Ba$_2$InKBr$_6$ (R3) by DFT-r2SCAN -> mean electron mass 1.26 m_e
Cu$_2$NaRbH$_4$ (F-43m) by DFT-PBEsol -> mean electron mass 0.50 m_e
FeRuZrSi (F-43m) by WC (remark: doubtful: the gap is so narrow that the bands may be inverted) -> mean electron mass 0.61 m_e
MoK$_2$OCl$_5$ (I4mm), -3% strain along the [100] axis, no transverse cell relaxation by DFT-r2SCAN (remark: doubtful) -> mean electron mass 1.80 m_e
ilmenite-type MgGeO$_3$ by optPBE-vdW -> mean electron mass 0.34 m_e
GeH$_3$Cl (Cmc2$_1$), P = 2 GPa by MGGAC -> mean electron mass 0.57 m_e
MgPbSe$_2$ (Cm) by DFT-PBEsol -> mean electron mass 0.21 m_e
KB3S5 (P1) by DFT-HSE06 -> mean electron mass 1.08 m_e
BI3 (P63/m), at 6 GPa by TASK -> mean electron mass 0.93 m_e
H$_2$Ca$_2$O$_3$ (P-3m1), -0.8% uniaxial strain parallel to [11-20] by r2SCAN+rVV10 -> mean electron mass 0.52 m_e
C$_3$H$_{12}$GaN (R3m) by MVS (remark: doubtful) -> mean electron mass 2.33 m_e
AlCs$_2$H$_5$ (P4/mmm) by r2SCAN+SOC -> mean electron mass 0.60 m_e
chalcopyrite MgGeAs$_2$, (100)-plane biaxial strain: +2.4% by DFT-r2SCAN -> mean electron mass 0.09 m_e
BaSr$_4$S$_5$ (I4/mmm) by DFT (LDA) -> mean electron mass 0.41 m_e
Pt$_2$SnS$_4$Se$_2$ (P3m1), (0001)-plane biaxial strain: -0.75% by rev-vdW-DF2 -> mean electron mass 0.50 m_e
SrSbS$_4$ (P-1), (001)-plane biaxial strain: -1.5% by DFT (LDA) -> mean electron mass 0.56 m_e
Ag2MgSiO4 (I-4), at 6 GPa by DFT-r2SCAN -> mean electron mass 0.39 m_e
C$_4$H$_6$Cl$_{10}$Si$_4$ (P-1), P = 8 GPa by DFT (LDA) -> mean electron mass 0.98 m_e
SrMg2P2O8 (R-3) by DFT-r2SCAN -> mean electron mass 0.44 m_e
MnCs$_3$O$_4$ (I-42m) by DFT-PBEsol (remark: doubtful: two programs disagree under PBEsol) -> mean electron mass 2.77 m_e
HgS (Pnma) by r2SCAN+rVV10 -> mean electron mass 0.34 m_e; vs experiment: HgS (zinc blende, F-43m): electron mass = 0.05 m_e
Zn$_4$SeTe$_2$S (Cm), +1.6% uniaxial strain parallel to [001] by optB88-vdW -> mean electron mass 0.10 m_e
PbTiAs2O8 (C2/m), +4.5% biaxial strain in the (010) plane, other dimensions held by DFT-HSE06 (remark: doubtful) -> mean electron mass 1.29 m_e
CsBrF$_6$ (R-3m), +3% strain along the [0001] axis, no transverse cell relaxation by GLLB-SC (remark: doubtful) -> mean electron mass 3.52 m_e